First-principles data

- ZrGe5O3 [P31m]: HSE06 hybrid DFT volume per atom 15.4 A^3/atom
- Zn3Hg2MgTe6 [P3m1]: r2SCAN meta-GGA (remark: without LO-TO splitting) highest-frequency Γ mode without LO–TO splitting 275 1/cm
- K4GaBr5 [I4], +2% biaxial strain in the (001) plane: r2SCAN meta-GGA calculated min. direct gap 3.947 eV
- InAl4N2P3 [R3m], +2% biaxial strain in the (10-10) plane: r2SCAN meta-GGA a-axis lattice constant 3.628 Å, lattice parameter c 45.76 Å, crystallographic density D_x 3.228 g/cm³, nearest-neighbor distance averaged over all atoms 2.114 Å, shortest N nearest-neighbour distance 1.889 Å, longest N bond length in the first coordination shell 1.903 Å